Computed values

Q: What does DFT-PBEsol give for LaLiIn5 (space group P4/mmm, no. 123)?
A: The atomic volume is 24.5 Å³ per atom.

Q: What does hybrid DFT (HSE06) give for the (010) surface of ScAu8Ga2 (space group P-1) (9.8 Å film)?
A: The calculated E_gap is 0.00 eV.

Q: What does DFT-PBEsol give for the (11-20) face of RhCoPt2 (space group R-3m, no. 166) (5.4 Å thick film)?
A: The ⟨dNN⟩ is 2.489 Å, the separation of the film's two opposite outermost atomic planes is 3.945 Å and the minimum nearest-neighbour distance is 2.400 Å.

Task: estimate the DFT (r2SCAN) result for the (1 0 1) face of V8Sn (space group I4/mmm, no. 139) (8.6 Å thick film).
Answer: specific surface energy 2.35 J/m²

Q: What does MGGAC give for Cl(O) in NiAl2O4 (nickel aluminate) (space group I41/amd, no. 141) (substitution level 1/16)?
A: The electronic DOS in a window of about ±0.4 eV centered on the Fermi energy is 0.157 states/eV per atom, the spin polarization near the Fermi level is -100 %, the cell spin magnetic moment is 7 μ_B and the maximum spin magnetic moment on a single atom is 1.758 μ_B.

Task: estimate the DFT (r2SCAN) result for the (100) surface of ZrCuGa (space group Pnma) (6.5 Å film).
Answer: electronic DOS in a window of about ±0.2 eV centered on the Fermi energy 0.915 states/eV per atom

Q: What does optB88-vdW give for W2Se3Te (space group P1, no. 1)?
A: The calculated largest Eg near the Fermi energy is 0.934 eV and the calculated E_gap (HOMO-LUMO) is 0.934 eV.

Task: estimate the hybrid DFT (HSE06) result for Ge7SbSSe6Te (space group P1) (far pair) (remark: doubtful: it includes the strain energy of another functional's geometry).
Answer: pair interaction energy E_int (negative values indicate attraction) -0.045 eV

Q: What does MVS give for a neutral Al vacancy in Sc2Mn3Al (space group R-3m) (24-atom cell)?
A: The electronic DOS in a window of about ±0.4 eV centered on the Fermi energy is 0.948 states/eV per atom.

Task: estimate the vdW-DF-C09 result for LiOsF6 (space group R-3, no. 148) (remark: doubtful: it relaxed to a cell whose proportions differ from the given one's by over 8%).
Answer: maximum spin magnetic moment on a single atom 1.960 μ_B

Task: estimate the vdW-DF2 result for La(Ru)^{0} in LiLa2RuO6 (space group P21/c, no. 14) (calculated in a cell of 40 atoms) (remark: not the ground state).
Answer: cell spin magnetic moment 7 μ_B and maximum spin magnetic moment on a single atom 1.624 μ_B

Q: What does AM05 give for BaMgAl2Si (space group Imm2, no. 44)?
A: The electronic DOS in a window of about ±0.4 eV centered on the Fermi energy is 0.352 states/eV per atom.

Task: estimate the hybrid DFT (HSE06) result for Ni(Co) in ScZrRuCo (space group F-43m, no. 216) (substitution level 1/8) (remark: doubtful: it includes the strain energy of another functional's geometry).
Answer: substitution energy E_sub -5.14 eV

Task: estimate the DFT-PBEsol result for Cd(Mg) in Mg2In9Bi (space group P4/mmm, no. 123) (substitution level 1/4).
Answer: electronic DOS in a window of about ±0.4 eV centered on the Fermi energy 0.425 states/eV per atom

Task: estimate the DFT (r2SCAN) result for Hf11WO3 (space group P1) (far pair) (remark: doubtful: it includes the strain energy of another functional's geometry).
Answer: pair interaction energy E_int (negative values indicate attraction) -0.016 eV

Q: What does r2SCAN+SOC give for CoNiCuAl (space group F-43m, no. 216)?
A: The electronic DOS in a window of about ±0.2 eV centered on the Fermi energy is 0.656 states/eV per atom.